Formula  Symmetry  Functional  Calculated VBM–CBM gap [eV]
PtGa8Ge3Br32  C2/m  rev-vdW-DF2  1.17
Al2CS  P-3m1  HSE06 hybrid DFT  3.46
Zr8Ge7OsO32  C2  HSE06 hybrid DFT  2.25
BiIn2S4  P4/nnc  HSE06 hybrid DFT  2.71
VS4I  C2/c  r2SCAN meta-GGA  0.00
BaSr8Hg7S16  P-1  HSEsol  2.76
PbGeS2  P21/m  HSE06 hybrid DFT  1.51
Ti(NO3)4  P21/c  HSE06 hybrid DFT  4.69